DFT results

Crystal & Symmetry & Functional & Energy of mixing from CdSnAs2 and ZnSnAs2 in the I-42d structure [meV/atom] \\
\hline
ZnCdSn2As4 & No. 82 & PBEsol+D3(BJ)+U & 4.892 \\